Calculations on Ti2NbN3 in Immm with PET-OMat-S (machine-learned potential) yield a bulk modulus K of 280 GPa.
With PBEsol, we obtain for WMoNi2 in Pm a bulk modulus K of 275 GPa.
With PBEsol, we obtain for Sc2InAlN4 in P3m1 a bulk modulus K of 148 GPa.
Calculations on SrBe2N2 in I4/mcm with PET-OMAD-S (machine-learned potential) yield a bulk modulus K of 105 GPa.
Calculations on Cs2PbCl2Br2 in I4/mmm with SevenNet-0 (machine-learned potential) yield a bulk modulus K of 14 GPa.
Calculations on Mg2TaN3 in C2/m with PET-OMAD-S (machine-learned potential) yield a bulk modulus K of 188 GPa.
With MACE-MPA-0 (machine-learned potential), we obtain for AgAl2Se3I in Cm a bulk modulus K of 30 GPa.
Calculations on Cd2SnSiSb4 in I-4 with SevenNet-l3i5 (machine-learned potential) yield a bulk modulus K of 38 GPa.
Calculations on InScO3 in P6_3/mmc (fixed InGaO3 cell) with PBEsol yield a bulk modulus K of 250 GPa.
Calculations on CsRbLi2S2 in P4mm with SG4 yield a bulk modulus K of 22 GPa.
Calculations on BaSrCdP2 in Cmc2_1 with PBEsol yield a bulk modulus K of 46 GPa.
With PBEsol, we obtain for CaLiPb in I4/mmm a bulk modulus K of 30 GPa.
With PET-OMAD-S (machine-learned potential), we obtain for Ga2S2Se in I4_1md a bulk modulus K of 27 GPa.
With HSE06, we obtain for Ni2AuIn in P4/mmm a bulk modulus K of 157 GPa.
Calculations on Sb2AsBi9 in P1 with rVV10 yield a bulk modulus K of 33 GPa.
Calculations on ScNbO4 in F-43m with SevenNet-0+D3(BJ) (machine-learned potential) yield a bulk modulus K of 72 GPa.